First-principles data

- Co2OsAl3 intermetallic (space group P-3m1): DFT (r2SCAN) formation energy per atom -0.51 eV atom⁻¹
- Sc2GeTe (space group Cmcm): DFT (r2SCAN) formation energy per atom -1.11 eV atom⁻¹
- V2ReB2 (vanadium rhenium boride) (space group Pmmn): DFT (r2SCAN) formation energy per atom -0.74 eV atom⁻¹
- Cs12Ag5Bi6InBr36 (space group C2/m): HSEsol formation energy per atom -1.25 eV atom⁻¹
- KAcTe2 (potassium actinium telluride) (space group R-3m): r2SCANh formation energy per atom -1.85 eV atom⁻¹
- LiTaNb2 intermetallic (space group Cmme): DFT (r2SCAN) formation energy per atom 0.09 eV atom⁻¹
- TlVO3 (thallium vanadium oxide) (space group Pbcm): r2SCAN+rVV10 formation energy per atom -2.13 eV atom⁻¹
- MgAl2Te4 (magnesium aluminum telluride) (space group R-3m): optB88-vdW formation energy per atom -0.60 eV atom⁻¹
- MgIn14TcO24 (magnesium indium technetium oxide) (space group P-1): HSEsol formation energy per atom -1.75 eV atom⁻¹
- MoFe3B4 (molybdenum iron boride) (space group Pm): DFT (r2SCAN) formation energy per atom -0.29 eV atom⁻¹
- WTe2S2O15 (space group P-1): r2SCAN+D4 formation energy per atom -1.31 eV atom⁻¹
- BaPt5 intermetallic (space group P6/mmm): DFT (r2SCAN) formation energy per atom -0.57 eV atom⁻¹
- BaAlGeN3 (space group Cc): hybrid DFT (HSE06) formation energy per atom -0.85 eV atom⁻¹
- ScTaW2C4 (scandium tantalum tungsten carbide) (space group Pnma): DFT (r2SCAN) formation energy per atom -0.48 eV atom⁻¹
- CrCo6Be5 intermetallic (space group Cmmm): DFT (r2SCAN) formation energy per atom -0.14 eV atom⁻¹
- Gd2Si2O7 (space group Pnma): r2SCAN+rVV10 formation energy per atom -3.49 eV atom⁻¹
- Hf6W3Mo2Re6Zn (space group R-3m): DFT (r2SCAN) formation energy per atom -0.30 eV atom⁻¹
- SbSe2 (space group C2/m): r2SCAN+D4 formation energy per atom -0.24 eV atom⁻¹
- SrBe2BO4F (space group P31c): DFT (r2SCAN) formation energy per atom -3.05 eV atom⁻¹
- Zn4Ti3Ge3O16 (space group R32): DFT (r2SCAN) formation energy per atom -2.29 eV atom⁻¹
- ScW2Mo intermetallic (space group P4/nmm): DFT (r2SCAN) formation energy per atom 0.03 eV atom⁻¹
- BaB2O4 (space group Pbcn): DFT (r2SCAN) formation energy per atom -2.88 eV atom⁻¹
- TaSiAs (space group Pnma): DFT (r2SCAN) formation energy per atom -0.47 eV atom⁻¹
- Ni4CuGa3 intermetallic (space group Cmmm): DFT (r2SCAN) formation energy per atom -0.33 eV atom⁻¹